Relaxed structures from a DFT study of interstitial H near the interface of Si3N4 on the polar faces of GaN

They can include metastable forms and reference structures, such as a clean host or a free molecule. Learned potentials proposed many of the starting structures, and made any amorphous part.

A periodic cell (Ga150H43N292Si100, net moment 1 μB), relaxed in HSE06:
585
Lattice="11.0371 11.4701 0 -11.9201 11.4701 0 -0.2932 -0.2245 23.9293" pbc="T T T"
H -4.237 10.289 0.023
H 7.252 10.323 0.017
N -1.758 12.696 0.44
N 9.72 12.699 0.448
N 0.029 6.626 0.54
N -0.412 18.094 0.531
N -2.295 4.402 0.685
N -2.739 15.867 0.67
N 0.761 3.563 0.835
N 2.166 8.853 0.835
N -0.941 9.631 0.789
N -7.177 11.084 0.776
N 4.307 11.085 0.775
N -4.928 13.428 0.811
N 6.554 13.433 0.819
N -8.083 14.18 0.835
N 3.4 14.18 0.835
N 0.324 15.029 0.825
N -5.794 16.445 0.753
N 5.691 16.447 0.763
N 1.724 20.328 0.832
N -1.383 21.103 0.789
N 3.053 5.772 0.881
N -3.175 7.354 0.93
N -6.215 8.076 0.902
N 5.259 8.075 0.888
N -10.237 11.898 0.862
N 1.248 11.896 0.855
N 2.619 17.24 0.873
N -3.618 18.823 0.919
N -4.063 10.397 1.01
N 7.42 10.406 1.006
Ga -3.182 13.961 1.246
Ga -2.249 10.966 1.317
Ga 9.233 10.97 1.324
Ga 8.299 13.967 1.257
Ga -1.787 19.305 1.342
Ga 0.403 1.679 1.365
Ga -0.527 4.872 1.416
Ga 4.751 6.258 1.41
Ga 1.779 7.026 1.367
Ga -1.345 7.836 1.352
Ga 0.84 10.177 1.392
Ga -5.393 11.734 1.448
Ga -0.036 13.144 1.354
Ga -6.231 14.637 1.403
Ga 5.251 14.64 1.411
Ga -0.971 16.333 1.396
Ga -4.078 17.022 1.438
Ga 4.313 17.727 1.417
Ga 1.345 18.497 1.351
Ga 0.397 21.648 1.398
Ga 2.581 4.079 1.466
Ga -3.633 5.558 1.459
Ga 6.993 8.617 1.541
Ga -7.565 9.335 1.496
Ga 3.915 9.335 1.492
Ga 6.089 11.739 1.454
Ga -8.547 12.367 1.455
Ga 2.936 12.367 1.452
Ga 2.142 15.549 1.46
Ga -4.481 8.61 1.565
N 0.353 1.738 3.343
N -0.512 4.829 3.337
N -1.375 7.841 3.314
N -2.261 10.93 3.297
N 9.222 10.931 3.305
N -0.087 13.2 3.331
N -3.125 13.963 3.264
N 8.358 13.97 3.276
N -0.956 16.279 3.312
N 1.26 18.558 3.334
N -1.818 19.303 3.306
N 2.567 3.996 3.408
N -3.603 5.545 3.38
N 4.814 6.313 3.38
N 1.689 7.086 3.352
N 6.993 8.615 3.444
N -7.575 9.359 3.416
N 3.908 9.361 3.411
N 0.813 10.116 3.364
N -5.392 11.657 3.401
N 6.095 11.66 3.407
N -8.45 12.41 3.407
N 3.037 12.412 3.404
N -6.272 14.72 3.362
N 5.214 14.727 3.372
N 2.129 15.465 3.402
N -4.053 16.998 3.354
N 4.375 17.782 3.386
N 0.366 21.586 3.371
N -4.479 8.607 3.468
Ga 0.8 3.506 4.001
Ga -2.267 4.265 3.983
Ga 3.022 5.802 3.977
Ga -0.054 6.597 4.017
Ga -3.129 7.33 4.019
Ga 2.122 8.856 4.021
Ga -0.949 9.641 3.977
Ga -4.025 10.422 4.008
Ga 7.459 10.421 4.012
Ga -10.243 11.915 3.993
Ga 1.243 11.913 3.982
Ga -1.829 12.698 3.988
Ga 9.651 12.701 4.002
Ga -4.911 13.458 3.951
Ga 6.572 13.461 3.961
Ga -8.024 14.197 4.026
Ga 3.461 14.198 4.027
Ga 0.363 14.965 3.987
Ga -2.711 15.727 3.967
Ga -5.825 16.488 4.009
Ga 5.662 16.495 4.022
Ga 2.584 17.27 3.976
Ga -0.479 18.043 3.97
Ga -3.595 18.786 3.97
Ga 1.674 20.326 4.027
Ga -1.394 21.105 3.981
Ga -6.254 8.079 4.061
Ga 5.227 8.079 4.053
Ga -7.139 11.15 4.059
Ga 4.347 11.152 4.059
N -2.263 4.273 5.935
N 3.02 5.801 5.944
N -0.95 9.641 5.936
N -4.917 13.446 5.925
N 6.569 13.45 5.935
N 0.376 14.955 5.941
N -2.708 15.729 5.92
N -5.821 16.485 5.948
N 2.582 17.267 5.944
N -0.479 17.996 5.898
N -3.625 18.778 5.894
N -1.383 1.213 5.966
N 0.806 3.509 5.958
N -0.067 6.58 5.964
N -3.138 7.341 5.959
N -6.259 8.092 5.996
N 5.226 8.09 5.988
N 2.133 8.869 5.97
N -4.027 10.407 5.959
N 7.467 10.405 5.968
N -7.142 11.15 6.003
N 4.352 11.153 6.003
N -10.244 11.917 5.969
N 1.254 11.914 5.956
N -1.826 12.682 5.952
N -8.027 14.204 5.975
N 3.465 14.205 5.978
N 5.674 16.498 5.964
N 1.674 20.341 5.98
N -1.403 21.075 5.955
Ga -1.839 19.249 6.45
Ga -4.052 16.995 6.547
Ga 0.379 1.732 6.633
Ga -2.714 2.49 6.587
Ga 2.576 4.021 6.598
Ga -0.5 4.788 6.594
Ga -3.595 5.55 6.566
Ga 4.783 6.293 6.594
Ga 1.712 7.081 6.592
Ga -1.378 7.874 6.602
Ga -4.48 8.62 6.578
Ga 7.008 8.614 6.567
Ga -7.596 9.364 6.621
Ga 3.897 9.366 6.611
Ga -10.689 10.143 6.647
Ga 0.811 10.142 6.618
Ga -2.264 10.902 6.609
Ga 9.228 10.898 6.638
Ga -5.365 11.67 6.598
Ga 6.129 11.669 6.608
Ga -8.48 12.428 6.62
Ga 3.01 12.427 6.621
Ga -0.057 13.183 6.618
Ga -3.16 13.947 6.578
Ga -6.254 14.7 6.586
Ga 5.235 14.708 6.593
Ga 2.136 15.484 6.594
Ga -0.936 16.225 6.574
Ga 4.34 17.764 6.599
Ga 1.265 18.543 6.582
N -1.917 18.922 8.322
N -2.732 2.533 8.539
N -0.489 4.802 8.546
N -3.606 5.577 8.503
N -6.695 6.287 8.547
N 4.789 6.288 8.543
N 1.717 7.088 8.535
N -4.49 8.627 8.522
N 7.013 8.623 8.517
N -3.165 13.941 8.531
N -6.26 14.688 8.537
N 5.227 14.706 8.545
N -0.915 16.167 8.528
N -4.087 16.961 8.485
N 1.263 18.557 8.53
N 0.394 1.752 8.61
N 2.581 4.027 8.559
N -1.373 7.904 8.552
N -7.604 9.351 8.562
N 3.898 9.355 8.552
N 0.82 10.136 8.59
N -10.641 10.208 8.621
N -2.265 10.898 8.57
N 9.224 10.978 8.599
N -5.375 11.655 8.56
N 6.123 11.656 8.572
N 3.013 12.43 8.578
N -8.452 12.452 8.575
N -0.044 13.162 8.591
N 2.138 15.483 8.555
H -1.696 19.841 8.748
Ga -2.279 4.325 9.134
Ga -0.054 6.608 9.141
Ga -3.149 7.361 9.124
Ga -6.253 8.082 9.143
Ga 5.24 8.083 9.137
Ga -2.719 15.742 9.115
Ga -0.467 17.952 9.126
Ga -3.66 18.734 9.108
Ga -1.403 1.296 9.21
Ga 0.837 3.537 9.246
Ga -5.353 5.018 9.159
Ga 3.015 5.807 9.2
Ga -9.373 8.867 9.243
Ga 2.14 8.855 9.221
Ga -4.037 10.394 9.189
Ga 7.476 10.396 9.215
Ga -7.16 11.136 9.179
Ga 4.332 11.138 9.179
Ga -1.831 12.684 9.19
Ga -4.93 13.438 9.185
Ga 6.552 13.45 9.192
Ga -8.018 14.229 9.218
Ga 3.46 14.217 9.214
Ga 0.406 14.937 9.24
Ga -5.818 16.459 9.157
Ga 2.571 17.268 9.197
Ga -0.93 9.675 9.283
Ga 1.276 11.894 9.281
Ga -10.174 11.967 9.297
Ga -1.303 21.448 9.557
N -3.135 7.385 11.04
N -2.717 15.811 11.042
N -0.505 18.116 11.039
N -3.563 18.856 11.016
N -2.281 4.359 11.06
N -5.339 4.99 11.111
N 3.013 5.813 11.146
N -0.057 6.644 11.062
N -6.234 8.049 11.081
N 5.258 8.051 11.075
N -7.194 11.098 11.117
N 4.286 11.093 11.117
N -1.853 12.712 11.131
N -5.771 16.459 11.108
N 2.558 17.282 11.144
N -1.418 1.279 11.153
N 0.834 3.549 11.242
N 2.152 8.836 11.18
N -9.343 8.857 11.202
N -4.046 10.396 11.159
N 7.451 10.41 11.188
N -4.923 13.434 11.155
N 6.552 13.441 11.16
N -8.012 14.246 11.174
N 3.454 14.23 11.171
N 0.389 14.997 11.236
N -0.921 9.745 11.318
N -10.178 11.933 11.281
N 1.282 11.895 11.262
N -1.337 21.345 11.545
Ga -0.959 16.344 11.649
Ga -2.712 2.591 11.709
Ga -0.517 4.88 11.659
Ga -3.611 5.634 11.723
Ga -6.685 6.254 11.709
Ga 4.807 6.255 11.707
Ga -1.387 7.902 11.736
Ga -4.482 8.591 11.709
Ga 7.012 8.594 11.703
Ga 3.938 9.28 11.748
Ga -5.437 11.63 11.718
Ga 6.038 11.634 11.723
Ga -3.141 14.035 11.693
Ga -4.035 17.098 11.711
Ga -1.813 19.428 11.702
Ga 1.678 7.058 11.819
Ga -7.546 9.285 11.751
Ga -0.086 13.181 11.846
Ga -6.241 14.696 11.781
Ga 5.222 14.693 11.775
Ga 1.227 18.538 11.814
Ga 0.359 1.734 11.858
Ga 2.611 4.066 11.925
Ga -2.348 11.002 11.863
Ga 3.052 12.434 11.859
Ga -8.405 12.456 11.865
Ga 2.162 15.528 11.921
Ga 0.933 10.105 12.008
Ga 9.108 11.073 11.983
Ga -10.504 10.156 12.104
H 0.212 1.54 13.401
H 3.314 12.592 13.446
H -0.228 12.985 13.389
H -8.13 12.607 13.454
N -2.966 14.418 13.545
N -2.545 2.964 13.564
N -0.683 5.204 13.593
N -3.394 5.781 13.638
N -6.462 6.095 13.605
N 5.018 6.093 13.604
N -1.483 7.82 13.633
N -4.495 8.279 13.599
N 6.985 8.267 13.589
N -5.809 11.475 13.551
N 5.671 11.498 13.559
N -1.116 16.666 13.581
N -3.832 17.237 13.626
N -1.928 19.273 13.609
N 1.399 7.133 13.742
N -7.415 8.671 13.748
N 4.061 8.675 13.741
N 0.954 18.616 13.739
N 2.952 4.278 13.804
N 2.508 15.749 13.8
N -2.892 11.468 13.939
N -6.338 14.602 13.874
N 5.132 14.605 13.871
H -0.017 4.54 14.015
N -9.869 9.831 14.001
N 1.569 9.814 13.962
N 8.579 11.497 13.979
H -0.451 16.003 14.003
Si -2.324 4.583 14.088
H -7.208 9.605 14.131
H 4.268 9.607 14.127
H -5.371 14.854 14.101
H 6.102 14.857 14.09
Si -2.759 16.039 14.072
Si -3.516 18.879 14.141
Si -3.077 7.42 14.154
Si -5.981 7.602 14.197
Si 5.498 7.602 14.192
Si -0.219 6.839 14.268
Si -0.665 18.308 14.256
Si -7.365 16.113 14.362
Si 4.11 16.115 14.361
H 0.453 2.664 14.466
Si 2.385 8.337 14.482
H -2.154 10.974 14.487
H 9.32 11 14.525
H 0.017 14.121 14.462
Si 1.952 19.804 14.494
Si -4.516 11.181 14.624
Si 6.951 11.204 14.644
Si -6.318 12.803 14.577
Si 5.151 12.818 14.588
Si -3.078 13.186 14.711
Si 8.385 13.213 14.742
N 0.558 3.405 15.161
N 0.117 14.866 15.155
Si 2.18 3.913 15.275
Si -10.57 10.603 15.281
Si 0.9 10.594 15.257
N -4.659 12.845 15.282
N 6.805 12.864 15.308
Si 1.737 15.379 15.271
N -10.395 12.28 15.521
N 1.083 12.271 15.512
N -0.802 10.643 15.68
N -2.708 15.793 15.738
N -1.239 22.121 15.688
N -2.267 4.331 15.753
N -8.55 14.214 15.85
N 2.928 14.209 15.846
N -3.45 19.328 15.85
N -1.374 1.846 15.922
N -5.783 7.644 15.909
N 5.695 7.649 15.903
N -3.009 7.858 15.861
N -4.889 10.174 15.929
N 6.586 10.177 15.93
N -7.259 11.935 15.905
N 4.213 11.933 15.906
N -1.814 13.305 15.906
N -0.389 6.787 16.017
N -0.834 18.255 16.008
N -7.216 16.301 16.093
N 4.258 16.299 16.092
Si -0.857 3.468 16.178
N -8.671 8.035 16.181
N 2.809 8.041 16.171
Si -1.301 14.928 16.168
Si -0.096 0.809 16.292
Si -0.538 12.271 16.282
Si 2.581 12.647 16.282
Si -8.892 12.652 16.285
H -2.429 5.113 16.372
N 1.951 5.256 16.407
Si -4.441 8.587 16.44
Si 7.039 8.588 16.433
H -2.869 16.579 16.351
N 1.507 16.723 16.403
Si -1.673 7.582 16.901
Si -7.097 7.925 16.906
Si 4.38 7.928 16.9
N -10.188 10.029 16.914
N 1.291 10.023 16.897
Si -6.205 10.865 16.919
Si 5.269 10.866 16.922
Si -2.115 19.052 16.893
Si -7.385 14.81 16.986
Si 4.09 14.808 16.985
H -5.51 13.515 17.064
H 5.966 13.516 17.066
Si 0.049 17.22 17.15
Si 3.446 5.393 17.207
Si 0.495 5.753 17.158
Si 3 16.862 17.206
Si -0.36 10.195 17.3
Si -0.805 21.67 17.309
N -7.23 9.575 17.525
N 4.247 9.575 17.526
N -0.405 4.216 17.62
Si -8.963 9.16 17.605
Si 2.514 9.16 17.599
N -0.852 15.682 17.609
N -6.234 13.819 17.718
N 5.241 13.82 17.721
H -4.666 6.049 17.846
H -5.108 17.519 17.838
N -1.174 8.912 17.94
N -9.326 12.827 17.929
N 2.148 12.825 17.926
N -1.62 20.382 17.937
N -0.143 0.316 18.011
N -0.583 11.782 18.003
N -2.076 6.43 18.093
N 4.065 6.698 18.102
N 7.086 8.767 18.148
N -2.518 17.9 18.085
N 3.624 18.165 18.104
N 3.501 4.003 18.207
N -4.394 8.766 18.154
N -5.075 11.588 18.175
N 6.402 11.588 18.175
N 3.055 15.471 18.204
H -9.867 12.084 18.341
H 1.6 12.086 18.337
N 0.604 6.748 18.59
N 0.163 18.216 18.583
H -3.178 13.611 18.679
H 8.298 13.616 18.692
Si -3.547 5.991 18.801
Si -3.988 17.459 18.792
Si -4.11 10.359 18.879
Si 7.368 10.359 18.876
Si -9.242 14.198 18.942
Si 2.236 14.196 18.94
Si -1.856 15.358 19.046
N -1.825 2.209 19.126
Si -1.413 3.89 19.056
N -2.266 13.676 19.118
Si -6.019 12.744 19.152
Si 5.459 12.746 19.153
N -3.119 4.426 19.343
N -9.364 8.84 19.337
N 2.113 8.842 19.333
N -3.562 15.894 19.335
Si -1.113 0.684 19.426
Si -0.909 6.513 19.379
Si -1.552 12.152 19.419
Si -1.351 17.981 19.371
N -2.5 10.671 19.497
N 8.978 10.671 19.498
Si -1.369 9.295 19.639
Si -1.813 20.764 19.637
Si -4.975 8.122 19.718
Si 6.504 8.121 19.713
Si 4.278 6.274 19.822
Si 3.837 17.743 19.824
Si 1.605 7.263 19.939
Si 1.162 18.73 19.934
N 1.307 3.028 19.97
N -6.94 11.397 19.953
N 4.54 11.397 19.953
N 0.864 14.496 19.966
N -0.544 4.978 20.08
N -8.098 13.755 20.118
N 3.382 13.756 20.117
N -0.986 16.446 20.071
N -6.492 16.369 20.176
N 4.987 16.37 20.179
N -4.421 18.325 20.242
N 2.567 5.859 20.271
N -3.979 6.857 20.25
N -1.582 7.772 20.32
N -6.581 7.921 20.27
N 4.899 7.922 20.268
N 6.642 9.749 20.313
N -4.837 9.75 20.317
N 2.123 17.326 20.268
N -2.024 19.24 20.315
Si -4.366 4.044 20.439
N -5.52 13.947 20.361
N 5.961 13.947 20.364
Si -4.809 15.513 20.431
N -9.779 11.785 20.504
N 1.702 11.785 20.501
Si 1.129 4.656 20.615
N -0.023 9.886 20.586
Si -9.758 10.058 20.575
Si 1.723 10.059 20.573
Si 0.687 16.124 20.608
N -0.466 21.356 20.584
Si -6.694 9.736 20.8
Si 4.786 9.736 20.799
Si -8.145 12.195 20.8
Si 3.335 12.195 20.799
Si -7.021 14.828 20.755
Si 4.458 14.829 20.757
Si 0.694 13.066 21.049
N -0.485 0.931 21.141
Si 1.134 1.597 21.053
H -0.379 10.699 21.101
N -0.925 12.399 21.135
H -0.823 22.169 21.099
Si -2.786 7.369 21.471
N 0.696 7.358 21.55
H 0.152 8.217 21.5
Si -3.228 18.835 21.464
N 0.254 18.826 21.544
H -0.291 19.685 21.495
N -8.337 9.883 21.668
N 3.144 9.883 21.666
Si -4.215 10.088 21.915
Si 7.265 10.084 21.912
N -3.548 11.744 22.149
N -4.114 4.298 22.176
N 7.933 11.741 22.153
N -4.557 15.767 22.168
N 0.774 4.824 22.323
N -3.28 8.738 22.323
N 8.2 8.733 22.318
N 0.332 16.293 22.316
N -1.934 6.021 22.362
N -5.947 10.144 22.4
N 5.535 10.142 22.397
N -7.404 15.096 22.411
N 4.079 15.096 22.414
N -2.376 17.488 22.354
Si -1.669 1.251 22.509
N 1.676 2.296 22.538
N -1.356 3.027 22.526
H -4.35 12.288 22.484
H 7.13 12.283 22.487
N -7.846 12.402 22.475
N 3.636 12.402 22.473
Si -2.11 12.72 22.501
N 1.239 13.766 22.533
N -1.795 14.494 22.517
H -5.99 6.111 22.565
H 5.49 6.112 22.558
Si -0.168 6.229 22.644
Si -0.611 17.697 22.636
Si -2.509 4.391 22.84
Si -2.95 15.857 22.828
Si -6.136 16.184 22.933
Si 5.346 16.184 22.941
Si 0.379 3.347 23.043
Si -7.425 10.823 22.956
Si 4.058 10.822 22.954
Si -8.494 13.869 23.044
Si 2.989 13.868 23.044
Si -0.059 14.814 23.034
H 1.928 8.629 23.745
H -1.304 9.39 23.699
H 1.487 20.116 23.742
H -1.744 20.868 23.7
H -6.468 7.906 23.814
H 4.998 7.903 23.799
H -3.958 18.758 23.84
H -3.519 7.288 23.851
